Calculated properties

Calculations on β-GaInO₃ (100) (thickness t = 19.1 Å) with DFT (PBE) (remark: doubtful: it includes the strain energy of another functional's geometry) yield a surface energy of 0.35 J/m².